compound; case; functional; remark; average ICOHP of the F-C bonds for added F coordinated to 1 C [eV]; mean BO(F–C) by ICOBI, added F bonded to 1 C
diamond(100)-(2×1), with one H on each dimer atom, after replacing 4.0 H per nm² by F; surface unit cell of 1.01 nm²; r2SCAN+rVV10; from a provisional projection; -11.34; 0.84